GGA-PBEsol run on Ti2Al2GeO9 (C2/m) finished: compression modulus = 153 GPa
SevenNet-0 (machine-learned potential) run on ScBi3O6 (R-3) finished: compression modulus = 68 GPa
PET-OMat-S (machine-learned potential) run on Cr4Mo3 (I4/mmm) finished: compression modulus = 230 GPa
PET-OMat-S (machine-learned potential) run on SrNiSnPb2 (I4mm) finished: compression modulus = 47 GPa
MACE-MPA-0+D3(BJ) (machine-learned potential) run on PtSn4S9Se (Cm) finished: compression modulus = 45 GPa
SevenNet-l3i5 (machine-learned potential) run on Rh5Co8Ni3 (P3m1) finished: compression modulus = 222 GPa
PET-OMat-S (machine-learned potential) run on VMg4N4 (P-43m) finished: compression modulus = 126 GPa
MACE-MPA-0 (machine-learned potential) run on In2Pt2Sr (C2/m) finished: compression modulus = 57 GPa
PET-OMat-S+D3(BJ) (machine-learned potential) run on Hf2SnS6 (P-31m) finished: compression modulus = 41 GPa
GGA-PBEsol run on SnAu3Pd4 (I4/mmm) finished: compression modulus = 179 GPa
PET-OMAD-S (machine-learned potential) run on GaB4AsP3Sb (P1) finished: compression modulus = 127 GPa
MACE-MPA-0 (machine-learned potential) run on Ag6AsPO6 (R3) finished: compression modulus = 68 GPa
GGA-PBEsol run on HgAg2Pd4 (Immm) finished: compression modulus = 160 GPa
GGA-PBEsol run on GaAl3Ba2Se8 (Pm) finished: compression modulus = 31 GPa
PET-MAD-S 1.6 (machine-learned potential) run on Ag5Pd6Mg (Cmmm) finished: compression modulus = 115 GPa
GGA-PBEsol run on VRh8 (I4/mmm) finished: compression modulus = 289 GPa
MACE-MPA-0 (machine-learned potential) run on Ni3Pt4WMo (Cm) finished: compression modulus = 279 GPa
GGA-PBEsol run on VNb2ZrN4 (Pmm2) finished: compression modulus = 312 GPa
MACE-MPA-0+D3(BJ) (machine-learned potential) run on CuAgHgSiSe2Te2 (Aem2) finished: compression modulus = 49 GPa
EAM (force field) run on CuWTi (P4/nmm) finished: compression modulus = 146 GPa
GGA-PBEsol run on Al2WTi3C2 (P3m1) finished: compression modulus = 167 GPa
PET-OMat-S (machine-learned potential) run on AgNaBeSiSe4 (I-4) finished: compression modulus = 44 GPa
HSE run on Sc3LuC2F4 (Cm) finished: compression modulus = 53 GPa
GGA-PBEsol run on SrAs2S4 (P1) finished: compression modulus = 22 GPa
GGA-PBEsol run on Ir5InAl4 (P4/mmm) finished: compression modulus = 231 GPa
MACE-MPA-0 (machine-learned potential) run on In2Mg7 (P-31m) finished: compression modulus = 37 GPa
MACE-MPA-0 (machine-learned potential) run on Bi3SnSc8 (I4mm) finished: compression modulus = 56 GPa
GGA-PBEsol run on Fe4EuCaSi4 (Cmmm) finished: compression modulus = 121 GPa
MACE-MPA-0 (machine-learned potential) run on CaRuNiGa2 (I-4m2) finished: compression modulus = 71 GPa
MACE-MPA-0 (machine-learned potential) run on Bi3SbTe6 (P21/m) finished: compression modulus = 17 GPa
GGA-PBEsol run on Sc6As2S (C2/m) finished: compression modulus = 86 GPa
SevenNet-0 (machine-learned potential) run on SnLiAs (R-3m) finished: compression modulus = 33 GPa